formula  symmetry  case  method  average DOS within approximately ±0.4 eV of the Fermi level [states/eV per atom]
Ni3Al4  P-1, No. 2  neutral V_{Ni} (8-fold site), 35-atom cell  DFT (PBE)  0.496
MgSc7  P-6m2, No. 187  neutral V_{Sc} (site 2 of 3), 24-atom cell  r2SCAN meta-GGA  1.632